DFT results

compound & case & functional & remark & result \\
\hline
a free-standing (111) film of 5 cation layers cut from monoclinic (P21/c) ZrO2 & with 2 H2O taken up on each face per 49 Å² cell & r2SCAN+rVV10 & not checked against measurements & mean interplanar spacing of cation planes 1 and 2 over both film surfaces, indexed from each surface inwards 2.848 Å; mean interplanar spacing of cation planes 2 and 3 over both film surfaces, indexed from each surface inwards 2.845 Å \\
unsupported 6-cation-layer HfO2 (001) slab cleaved from the monoclinic P21/c phase & ε_∥ = +3% (biaxial), no surface passivation & r2SCAN+rVV10 & not checked against measurements & mean interplanar spacing of cation planes 1 and 2 over both film surfaces, indexed from each surface inwards 2.661 Å; mean interplanar spacing of cation planes 2 and 3 over both film surfaces, indexed from each surface inwards 2.572 Å; mean interplanar spacing of cation planes 3 and 4 over both film surfaces, indexed from each surface inwards 2.580 Å \\